[HSE06] fully strained Al0.25Ga0.75N epilayer on GaN(0001), Ga atom (bonded to 3 N at 1.96 to 2.00 Å; 1.9 Å from the defect's centre; 6.1 Å into the Al0.25Ga0.75N from the interface at the N face (000-1) of GaN) at an N vacancy (charge 0; spin moment 1 μB; 6.1 Å into the Al0.25Ga0.75N from the interface at the Ga face (0001) of GaN) in a stack (remark: one small model of the interface; the alloy is an ordered stand-in): ground-state IAO charge of Ga = 0.60 e